## marcasite-type CoTe2
DFT (r2SCAN) results
magnetic moment: 0.33 μB/atom

## orthorhombic AgLa3O5 [Pbca, no. 61]
DFT (r2SCAN) results
magnetic moment: 0.00 μB/atom

## β-MoFeO4
r2SCAN+U results
magnetic moment: 0.00 μB/atom

## orthorhombic TaY2S5 [Pnnm, no. 58]
r2SCAN+rVV10 results
magnetic moment: 0.00 μB/atom

## trigonal NiBa5O2 [P-3m1, no. 164]
DFT (r2SCAN) results
remark: the magnetic order is undecided
magnetic moment: 0.01 μB/atom

## RuWO4 [I41md]
r2SCAN+U results
magnetic moment: 0.00 μB/atom

## monoclinic AuO2 [P21/c, no. 14]
DFT (r2SCAN) results
magnetic moment: 0.00 μB/atom

## orthorhombic CoK2O3 [Cmce, no. 64]
hybrid DFT (HSE06) results
magnetic moment: 0.00 μB/atom